Calculations on Pt6CuSn [P4/mmm] with r²SCAN yield a compression modulus of 232 GPa.
Calculations on Bi6NbO12 [R-3] with r²SCAN yield a compression modulus of 76 GPa.
Calculations on SmPtP [P-6m2] with r²SCAN yield a compression modulus of 134 GPa.
Calculations on Mn2SnF8 [C2/m] with r2SCAN+U yield a compression modulus of 61 GPa.